First-principles data

TaWCo6 (P4/mmm); PBEsol; density of states within about 0.2 eV of the Fermi energy: 0.919 states/eV per atom; polycrystalline shear modulus in the Voigt-Reuss-Hill approximation: 164.5 GPa; Hill-averaged Young's modulus: 415.2 GPa; c11: 452.8 GPa; c12: 209.2 GPa; c13: 209.8 GPa
trigonal SnGe3Te4 (P3m1); LDA; density of states within about 0.2 eV of the Fermi energy: 0.102 states/eV per atom
PdAuIn2 (P4/mmm), at 5 GPa; HSE06; density of states within about 0.2 eV of the Fermi energy: 0.214 states/eV per atom; average Fermi velocity: 12.19 10⁵ m/s
Nb3CN2 (I4/mmm); PBEsol; density of states within about 0.2 eV of the Fermi energy: 0.440 states/eV per atom; polycrystalline shear modulus in the Voigt-Reuss-Hill approximation: 173.6 GPa; Hill-averaged Young's modulus: 441.3 GPa; c11: 559.2 GPa; c12: 297.7 GPa; c13: 118.7 GPa
orthorhombic CaAuLi (Imm2), under 6 GPa; r2SCAN+SOC; density of states within about 0.2 eV of the Fermi energy: 0.435 states/eV per atom
hexagonal ZrO, +1.6% uniaxial deformation along [1-100], cell otherwise fixed; HSE06; density of states within about 0.2 eV of the Fermi energy: 0.020 states/eV per atom; E_strain: 3.780 meV per atom; applied uniaxial stress (σ > 0 for tension): 5.893 GPa
hexagonal NiMoP2 (P6_3/mmc); LDA; density of states within about 0.2 eV of the Fermi energy: 0.278 states/eV per atom
rhombohedral BaZn2Ni (R-3m); HSE06; density of states within about 0.2 eV of the Fermi energy: 0.499 states/eV per atom; average Fermi velocity: 5.899 10⁵ m/s